Computed values

amorphous Al2O3 surface with an OH density of 7.2 nm⁻², Mo(CO)6 adsorbed on a full inhibitor layer of (dimethylamino)dimethyl(octyl)silane (bound by SiMe2(nOct)(NMe2) + H* → SiC10H23* + C2H7N; 2.7 per nm²), less one molecule per cell,, 1.11 nm² of surface per supercell
functional: rev-vdW-DF2//r²SCAN+rVV10
remark: not checked against measurements; one patch of a glass that a learned potential made; the slab has a lower form
energy change on adsorption of the intact molecule (negative if bound): -0.51 eV

a-SiO2 surface covered with fluorine at 4.1 atoms/nm², Mo(CO)6 adsorbed, 1.45 nm² of surface per supercell
functional: rev-vdW-DF2//r²SCAN+rVV10
remark: not checked against measurements; one patch of a glass that a learned potential made; the slab has a lower form
energy change on adsorption of the intact molecule (negative if bound): -0.51 eV

bare W(110), MoO2Cl2 adsorbed on a full inhibitor layer of (dimethylamino)trimethylsilane (bound by SiMe3(NMe2) → SiC5H14N* + ½ H2; 2.0 per nm²), less one molecule per cell,, 1.48 nm² cell
functional: rev-vdW-DF2//r²SCAN+rVV10
remark: not checked against measurements; the adsorbed precursor has a lower state, perhaps behind a barrier
energy change on adsorption of the intact molecule (negative if bound): -4.60 eV

a-Si3N4 with 4.3 NH2/nm² and 4.3 NH/nm², (1,3-cyclohexadiene)(p-cymene)ruthenium adsorbed on a full inhibitor layer of acetic acid (bound by AcOH + NH2* → C2H3O2* + NH3; 4.3 per nm²), less one molecule per cell,, 1.16 nm² of surface per supercell
functional: rev-vdW-DF2//r²SCAN+rVV10
remark: not checked against measurements; one patch of a glass that a learned potential made; the slab has a lower form
energy change on adsorption of the intact molecule (negative if bound): -0.88 eV

amorphous HfO2 with 6.7 OH per nm², methoxo(methyl)bis(methylcyclopentadienyl)hafnium adsorbed on a full inhibitor layer of bis(dimethylamino)dimethylsilane (bound by SiMe2(NMe2)2 + H* → SiC4H12N* + C2H7N; 1.7 per nm²), less one molecule per cell,, 1.19 nm² cell
functional: HSE06-D3(BJ)//r²SCAN+rVV10
remark: not checked against measurements; one patch of a glass that a learned potential made
energy change on adsorption of the intact molecule (negative if bound): -1.67 eV

clean Ru(0001), (2,4-dimethylpentadienyl)(ethylcyclopentadienyl)ruthenium adsorbed on a full inhibitor layer of acetylacetone (enol) (bound by Hacac → C5H7O2* + ½ H2; 2.5 per nm²), 1.57 nm² of surface per supercell
functional: rev-vdW-DF2//r²SCAN+rVV10
remark: not checked against measurements
energy change on adsorption of the intact molecule (negative if bound): -0.86 eV

clean Cu(111), H2O adsorbed on a full inhibitor layer of benzotriazole (bound by benzotriazole → C6H4N3* + ½ H2; 4.7 per nm²), 1.48 nm² of surface per supercell
functional: optB88-vdW//r²SCAN+rVV10
remark: r2SCAN+rVV10 missed its lab check on layers' densities and losses; includes a rearrangement of the surface
energy change on adsorption of the intact molecule (negative if bound): -0.37 eV

bare Mo(110), tetrakis(dimethylamido)hafnium adsorbed on a full inhibitor layer of butylphosphonic acid (bound by BuPO3H2 → PC4H10O3* + ½ H2; 5.9 per nm²), less one molecule per cell,, 1.54 nm² cell
functional: optB88-vdW//r²SCAN+rVV10
remark: not checked against measurements; the reference layer relaxed to a lower form
energy change on adsorption of the intact molecule (negative if bound): -0.82 eV

amorphous TiO2 surface with an OH density of 4.1 nm⁻², MoCl5 adsorbed on a full inhibitor layer of acetic acid (bound by AcOH + OH* → C2H3O2* + H2O; 4.1 per nm²), less one molecule per cell,, 1.46 nm² of surface per supercell
functional: optB88-vdW//r²SCAN+rVV10
remark: not checked against measurements; one patch of a glass that a learned potential made
energy change on adsorption of the intact molecule (negative if bound): -1.25 eV

TiN(100) (clean surface), MoCl5 adsorbed on a full inhibitor layer of acetic acid (bound by AcOH → C2H3O2* + ½ H2; 5.6 per nm²), less one molecule per cell,, 1.78 nm² of surface per supercell
functional: r²SCAN+rVV10
remark: not checked against measurements
energy change on adsorption of the intact molecule (negative if bound): -3.75 eV